Compound & System & Method & Remark & Result \\
\hline
gas-phase reaction Ir(Me-amd)(CO)$_2$ + CH$_3$ → Ir(CH$_3$NC(CH$_2$)NCH$_3$)(CO)$_2$ + CH$_4$ & Me-amd: N,N'-dimethylacetamidinate & transition-state theory with Eckart tunneling on r2SCAN-D4//ωB97X-D3(BJ) & not checked against measurements & decadic logarithm of the reaction rate constant in cm³ per molecule per second at 100 °C in the high-pressure limit -16.2; decadic logarithm of the reaction rate constant in cm³ per molecule per second at 200 °C in the high-pressure limit -15.7; decadic logarithm of the reaction rate constant in cm³ per molecule per second at 300 °C in the high-pressure limit -15.3; decadic logarithm of the reaction rate constant in cm³ per molecule per second at 400 °C in the high-pressure limit -15.0 \\
bimolecular oxidative-addition reaction between Rh(CH$_2$CHCH$_2$)(CO)$_2$(g) and PH$_3$(g) producing RhH(CH$_2$CHCH$_2$)(PH$_2$)(CO)$_2$(g) & - & transition-state theory with Eckart tunneling on ωB97M-V//ωB97X-D3(BJ) & this method missed its lab check on rates; part of the path wasn't followed, so the barrier may be higher; may be far slower at low pressure & decadic logarithm of the reaction rate constant in cm³ per molecule per second at 100 °C in the high-pressure limit -19.8; decadic logarithm of the reaction rate constant in cm³ per molecule per second at 200 °C in the high-pressure limit -18.5; decadic logarithm of the reaction rate constant in cm³ per molecule per second at 300 °C in the high-pressure limit -17.6; decadic logarithm of the reaction rate constant in cm³ per molecule per second at 400 °C in the high-pressure limit -16.9 \\
vapor-phase ligand metathesis of WH(CH$_3$)$_5$ with AlH$_3$ giving WH$_2$(CH$_3$)$_4$ and AlH$_2$(CH$_3$) & - & transition-state theory with Eckart tunneling on ωB97M-V//ωB97X-D3(BJ) & not checked against measurements; in ωB97M-V at 300 °C it's limited by collisions, so only an upper bound; overstated, as the saddle lies below the reactants; the pair may be trapped as a complex & decadic logarithm of the reaction rate constant in cm³ per molecule per second at 100 °C in the high-pressure limit -9.4; decadic logarithm of the reaction rate constant in cm³ per molecule per second at 200 °C in the high-pressure limit -9.3; decadic logarithm of the reaction rate constant in cm³ per molecule per second at 300 °C in the high-pressure limit -9.3; decadic logarithm of the reaction rate constant in cm³ per molecule per second at 400 °C in the high-pressure limit -9.2 \\
the gas-phase abstraction Cu(dmap)2 + OH → Cu(CH3N(CH2)CH2CH(CH3)O)(dmap) + H2O & dmap: 1-dimethylamino-2-propoxide & transition-state theory with Eckart tunneling on PW6B95-D3(BJ)//ωB97X-D3(BJ) & not checked against measurements; spin-contaminated; overstated, as the saddle lies below the reactants & decadic logarithm of the reaction rate constant in cm³ per molecule per second at 100 °C in the high-pressure limit -10.8; decadic logarithm of the reaction rate constant in cm³ per molecule per second at 200 °C in the high-pressure limit -11.5; decadic logarithm of the reaction rate constant in cm³ per molecule per second at 300 °C in the high-pressure limit -11.9; decadic logarithm of the reaction rate constant in cm³ per molecule per second at 400 °C in the high-pressure limit -12.2 \\
gas-phase reaction Ru(C2H5)Cp(CO)2 + SiH3OH → Ru(OSiH3)Cp(CO)2 + C2H6 & second reactant: a molecular model of a lone silanol, in its smallest model; surface modeled: silica & transition-state theory with Eckart tunneling on PW6B95-D3(BJ)//ωB97X-D3(BJ) & not checked against measurements & decadic logarithm of the reaction rate constant in cm³ per molecule per second at 100 °C in the high-pressure limit -36.3; decadic logarithm of the reaction rate constant in cm³ per molecule per second at 200 °C in the high-pressure limit -31.8; decadic logarithm of the reaction rate constant in cm³ per molecule per second at 300 °C in the high-pressure limit -28.9; decadic logarithm of the reaction rate constant in cm³ per molecule per second at 400 °C in the high-pressure limit -26.8 \\
gas-phase abstraction MoH2(EtCp)2 + CH3 → MoH2(cyclo[C(CH2CH2)CHCHCHCH])(EtCp) + CH4 & - & transition-state theory with Eckart tunneling on PBE0-D3(BJ)//ωB97X-D3(BJ) & not checked against measurements & decadic logarithm of the reaction rate constant in cm³ per molecule per second at 100 °C in the high-pressure limit -18.6; decadic logarithm of the reaction rate constant in cm³ per molecule per second at 200 °C in the high-pressure limit -17.7; decadic logarithm of the reaction rate constant in cm³ per molecule per second at 300 °C in the high-pressure limit -17.0; decadic logarithm of the reaction rate constant in cm³ per molecule per second at 400 °C in the high-pressure limit -16.4 \\
gas-phase protolysis Pt(MeCp)(CH3)2F + HF → Pt(MeCp)(CH3)F2 + CH4 & - & transition-state theory with Eckart tunneling on r2SCAN-D4//ωB97X-D3(BJ) & the same calculation in ωB97M-V missed its lab check on rates; part of the path wasn't followed, so the barrier may be higher & decadic logarithm of the reaction rate constant in cm³ per molecule per second at 100 °C in the high-pressure limit -30.4; decadic logarithm of the reaction rate constant in cm³ per molecule per second at 200 °C in the high-pressure limit -26.7; decadic logarithm of the reaction rate constant in cm³ per molecule per second at 300 °C in the high-pressure limit -24.3; decadic logarithm of the reaction rate constant in cm³ per molecule per second at 400 °C in the high-pressure limit -22.6 \\
the gas-phase ligand exchange NiH(tmeda)Cl + BH3 → NiH2(tmeda) + BH2Cl & tmeda: tetramethylethylenediamine & transition-state theory with Eckart tunneling on ωB97M-V//ωB97X-D3(BJ) & not checked against measurements; in ωB97M-V at 300 °C it's limited by the products' separation, so only an upper bound; a ground state's spin is unsure; needs a change of spin, so may be far slower; overstated, as the saddle lies below the reactants; the pair may be trapped as a complex & log10 k$_{HPL}$ (triplet pathway, T = 100 °C, k in cm³/molecule/s) -16.6; log10 k$_{HPL}$ (triplet pathway, T = 200 °C, k in cm³/molecule/s) -15.1; log10 k$_{HPL}$ (triplet pathway, T = 300 °C, k in cm³/molecule/s) -14.1; log10 k$_{HPL}$ (triplet pathway, T = 400 °C, k in cm³/molecule/s) -13.4 \\
vapor-phase ligand metathesis of TiHI$_3$ with SiH$_4$ giving TiH$_2$I$_2$ and SiH$_3$I & - & transition-state theory with Eckart tunneling on CCSD(T)//ωB97X-D3(BJ) & not checked against measurements; its basis overbinds saddles with such heavy atoms, so the barrier is probably too low & decadic logarithm of the reaction rate constant in cm³ per molecule per second at 100 °C in the high-pressure limit -26.3; decadic logarithm of the reaction rate constant in cm³ per molecule per second at 200 °C in the high-pressure limit -22.6; decadic logarithm of the reaction rate constant in cm³ per molecule per second at 300 °C in the high-pressure limit -20.9; decadic logarithm of the reaction rate constant in cm³ per molecule per second at 400 °C in the high-pressure limit -19.8 \\
gas-phase formation of Rh(OH)$_3$ and HCl from Rh(OH)$_2$Cl and H$_2$O by protonolysis & - & transition-state theory with Eckart tunneling on PBE0-D3(BJ)//ωB97X-D3(BJ) & the same calculation in ωB97M-V missed its lab check on rates & decadic logarithm of the reaction rate constant in cm³ per molecule per second at 100 °C in the high-pressure limit -21.1; decadic logarithm of the reaction rate constant in cm³ per molecule per second at 200 °C in the high-pressure limit -19.4; decadic logarithm of the reaction rate constant in cm³ per molecule per second at 300 °C in the high-pressure limit -18.3; decadic logarithm of the reaction rate constant in cm³ per molecule per second at 400 °C in the high-pressure limit -17.5 \\
the gas-phase abstraction Ru(cymene)(tmm) + F → Ru(cyclo[C(CH(CH3)2)CHCHC(CH2)CHCH])(tmm) + HF & cymene: p-cymene, tmm: trimethylenemethane & transition-state theory with Eckart tunneling on r2SCAN-D4//ωB97X-D3(BJ) & not checked against measurements; in ωB97M-V at 300 °C it's limited by collisions, so only an upper bound; overstated, as the saddle lies below the reactants & decadic logarithm of the reaction rate constant in cm³ per molecule per second at 100 °C in the high-pressure limit -9.3; decadic logarithm of the reaction rate constant in cm³ per molecule per second at 200 °C in the high-pressure limit -9.2; decadic logarithm of the reaction rate constant in cm³ per molecule per second at 300 °C in the high-pressure limit -9.2; decadic logarithm of the reaction rate constant in cm³ per molecule per second at 400 °C in the high-pressure limit -9.2 \\
insertion reaction CoCl$_2$ + SiF$_2$ → Co(SiClF$_2$)Cl in the gas phase & - & transition-state theory with Eckart tunneling on ωB97M-V//ωB97X-D3(BJ) & this method missed its lab check on rates; in ωB97M-V at 300 °C it's limited by collisions, so only an upper bound; overstated, as the saddle lies below the reactants; may be far slower at low pressure & decadic logarithm of the reaction rate constant in cm³ per molecule per second at 100 °C in the high-pressure limit -9.5; decadic logarithm of the reaction rate constant in cm³ per molecule per second at 200 °C in the high-pressure limit -9.4; decadic logarithm of the reaction rate constant in cm³ per molecule per second at 300 °C in the high-pressure limit -9.4; decadic logarithm of the reaction rate constant in cm³ per molecule per second at 400 °C in the high-pressure limit -9.4 \\
protolytic elimination of HI from SiH₂I₂ + CH₃SH to form SiH₂ISCH₃ in the gas phase & - & transition-state theory with Eckart tunneling on PW6B95-D3(BJ)//ωB97X-D3(BJ) & the same calculation in ωB97M-V missed its lab check on rates; part of the path wasn't followed, so the barrier may be higher & decadic logarithm of the reaction rate constant in cm³ per molecule per second at 100 °C in the high-pressure limit -23.6; decadic logarithm of the reaction rate constant in cm³ per molecule per second at 200 °C in the high-pressure limit -21.7; decadic logarithm of the reaction rate constant in cm³ per molecule per second at 300 °C in the high-pressure limit -20.4; decadic logarithm of the reaction rate constant in cm³ per molecule per second at 400 °C in the high-pressure limit -19.4 \\
gas-phase oxidative addition Pt(CH3)2(cod) + Cl2 → Pt(CH3)2(cod)Cl2 & cod: 1,5-cyclooctadiene & transition-state theory with Eckart tunneling on ωB97M-V//ωB97X-D3(BJ) & this method missed its lab check on rates; may be far slower at low pressure & decadic logarithm of the reaction rate constant in cm³ per molecule per second at 100 °C in the high-pressure limit -28.8; decadic logarithm of the reaction rate constant in cm³ per molecule per second at 200 °C in the high-pressure limit -25.6; decadic logarithm of the reaction rate constant in cm³ per molecule per second at 300 °C in the high-pressure limit -23.5; decadic logarithm of the reaction rate constant in cm³ per molecule per second at 400 °C in the high-pressure limit -22.0 \\
gas-phase oxidative addition Cu(acac) + N2H4 → Cu(acac)(NH2)2 & acac: acetylacetonate & transition-state theory with Eckart tunneling on PBE0-D3(BJ)//ωB97X-D3(BJ) & the same calculation in ωB97M-V missed its lab check on rates; spin-contaminated; may be far slower at low pressure; the pair may be trapped as a complex & decadic logarithm of the reaction rate constant in cm³ per molecule per second at 100 °C in the high-pressure limit -19.0; decadic logarithm of the reaction rate constant in cm³ per molecule per second at 200 °C in the high-pressure limit -17.9; decadic logarithm of the reaction rate constant in cm³ per molecule per second at 300 °C in the high-pressure limit -17.2; decadic logarithm of the reaction rate constant in cm³ per molecule per second at 400 °C in the high-pressure limit -16.7 \\
vapor-phase conversion of RuF₅ to Ru(CH₃N(CH₃)NH)F₄ by protonolysis with (CH₃)₂NNH₂ (byproduct HF) & - & transition-state theory with Eckart tunneling on PW6B95-D3(BJ)//ωB97X-D3(BJ) & the same calculation in ωB97M-V missed its lab check on rates; in ωB97M-V at 300 °C it's limited by collisions, so only an upper bound; needs a change of spin, so may be far slower; overstated, as the saddle lies below the reactants & log₁₀ of the high-pressure limiting rate coefficient in cm³ molecule⁻¹ s⁻¹ for the quartet channel at 100 °C -9.5; log₁₀ of the high-pressure limiting rate coefficient in cm³ molecule⁻¹ s⁻¹ for the quartet channel at 200 °C -9.4; log₁₀ of the high-pressure limiting rate coefficient in cm³ molecule⁻¹ s⁻¹ for the quartet channel at 300 °C -9.4; log₁₀ of the high-pressure limiting rate coefficient in cm³ molecule⁻¹ s⁻¹ for the quartet channel at 400 °C -9.4 \\
vapor-phase ligand metathesis of VOCl$_3$ with SiH(CH$_3$)$_3$ giving VH(O)Cl$_2$ and SiCl(CH$_3$)$_3$ & - & transition-state theory with Eckart tunneling on ωB97M-V//ωB97X-D3(BJ) & not checked against measurements & decadic logarithm of the reaction rate constant in cm³ per molecule per second at 100 °C in the high-pressure limit -25.0; decadic logarithm of the reaction rate constant in cm³ per molecule per second at 200 °C in the high-pressure limit -22.9; decadic logarithm of the reaction rate constant in cm³ per molecule per second at 300 °C in the high-pressure limit -21.5; decadic logarithm of the reaction rate constant in cm³ per molecule per second at 400 °C in the high-pressure limit -20.4 \\
gas-phase abstraction by CH$_3$ from Rh(EtCp)(CO)2 giving Rh(cyclo[C(CHCH$_3$)CHCHCHCH])(CO)$_2$ and CH$_4$ & - & transition-state theory with Eckart tunneling on PW6B95-D3(BJ)//ωB97X-D3(BJ) & not checked against measurements & decadic logarithm of the reaction rate constant in cm³ per molecule per second at 100 °C in the high-pressure limit -16.5; decadic logarithm of the reaction rate constant in cm³ per molecule per second at 200 °C in the high-pressure limit -15.9; decadic logarithm of the reaction rate constant in cm³ per molecule per second at 300 °C in the high-pressure limit -15.4; decadic logarithm of the reaction rate constant in cm³ per molecule per second at 400 °C in the high-pressure limit -15.0 \\
gas-phase formation of PtBrF$_5$ and HF from PtF$_6$ and HBr by protonolysis & - & transition-state theory with Eckart tunneling on PBE0-D3(BJ)//ωB97X-D3(BJ) & the same calculation in ωB97M-V missed its lab check on rates; in ωB97M-V at 300 °C it's limited by collisions, so only an upper bound; overstated, as the saddle lies below the reactants; strong spin-orbit coupling is left out & decadic logarithm of the reaction rate constant in cm³ per molecule per second at 100 °C in the high-pressure limit -9.6; decadic logarithm of the reaction rate constant in cm³ per molecule per second at 200 °C in the high-pressure limit -9.5; decadic logarithm of the reaction rate constant in cm³ per molecule per second at 300 °C in the high-pressure limit -9.5; decadic logarithm of the reaction rate constant in cm³ per molecule per second at 400 °C in the high-pressure limit -9.4 \\
gas-phase formation of WClF$_4$ and HCl from WCl$_2$F$_3$ and HF by protonolysis & - & transition-state theory with Eckart tunneling on PW6B95-D3(BJ)//ωB97X-D3(BJ) & the same calculation in ωB97M-V missed its lab check on rates; overstated, as the saddle lies below the reactants; strong spin-orbit coupling is left out & decadic logarithm of the reaction rate constant in cm³ per molecule per second at 100 °C in the high-pressure limit -12.1; decadic logarithm of the reaction rate constant in cm³ per molecule per second at 200 °C in the high-pressure limit -12.4; decadic logarithm of the reaction rate constant in cm³ per molecule per second at 300 °C in the high-pressure limit -12.6; decadic logarithm of the reaction rate constant in cm³ per molecule per second at 400 °C in the high-pressure limit -12.7 \\
the gas-phase protolysis Al(C2H5)(CH3O)2 + CH3OH → Al(CH3O)3 + C2H6 & - & transition-state theory with Eckart tunneling on PW6B95-D3(BJ)//ωB97X-D3(BJ) & the same calculation in ωB97M-V missed its lab check on rates; overstated, as the saddle lies below the reactants & decadic logarithm of the reaction rate constant in cm³ per molecule per second at 100 °C in the high-pressure limit -13.4; decadic logarithm of the reaction rate constant in cm³ per molecule per second at 200 °C in the high-pressure limit -13.7; decadic logarithm of the reaction rate constant in cm³ per molecule per second at 300 °C in the high-pressure limit -13.8; decadic logarithm of the reaction rate constant in cm³ per molecule per second at 400 °C in the high-pressure limit -13.9 \\
abstraction reaction Ga(C$_2$H$_5$)$_3$ + CH$_3$ → Ga(C$_2$H$_4$)(C$_2$H$_5$)$_2$ + CH$_4$ in the gas phase & - & transition-state theory with Eckart tunneling on PW6B95-D3(BJ)//ωB97X-D3(BJ) & - & decadic logarithm of the reaction rate constant in cm³ per molecule per second at 100 °C in the high-pressure limit -17.3; decadic logarithm of the reaction rate constant in cm³ per molecule per second at 200 °C in the high-pressure limit -16.5; decadic logarithm of the reaction rate constant in cm³ per molecule per second at 300 °C in the high-pressure limit -15.9; decadic logarithm of the reaction rate constant in cm³ per molecule per second at 400 °C in the high-pressure limit -15.5 \\
vapor-phase ligand metathesis of GaH$_2$(CH$_3$) with SiH$_4$ giving GaH$_3$ and SiH$_3$CH$_3$ & - & transition-state theory with Eckart tunneling on PBE0-D3(BJ)//ωB97X-D3(BJ) & not checked against measurements & decadic logarithm of the reaction rate constant in cm³ per molecule per second at 100 °C in the high-pressure limit -27.9; decadic logarithm of the reaction rate constant in cm³ per molecule per second at 200 °C in the high-pressure limit -24.8; decadic logarithm of the reaction rate constant in cm³ per molecule per second at 300 °C in the high-pressure limit -22.8; decadic logarithm of the reaction rate constant in cm³ per molecule per second at 400 °C in the high-pressure limit -21.3 \\
formation of Pt(CH$_2$)(CH$_3$)(CO)$_2$ and HCl from Pt(CH$_3$)$_2$(CO)$_2$ and a free Cl atom via gas-phase abstraction & - & transition-state theory with Eckart tunneling on CCSD(T)//ωB97X-D3(BJ) & not checked against measurements; overstated, as the saddle lies below the reactants; its basis overbinds saddles with such heavy atoms, so the barrier is probably too low & decadic logarithm of the reaction rate constant in cm³ per molecule per second at 100 °C in the high-pressure limit -9.6; decadic logarithm of the reaction rate constant in cm³ per molecule per second at 200 °C in the high-pressure limit -9.8; decadic logarithm of the reaction rate constant in cm³ per molecule per second at 300 °C in the high-pressure limit -10.1; decadic logarithm of the reaction rate constant in cm³ per molecule per second at 400 °C in the high-pressure limit -10.3 \\